DFT results

SnHfNO (space group R3m) was studied in LAK, where its density of states N(E) averaged over approximately E_F ± 0.2 eV equals 0.109 states/eV per atom.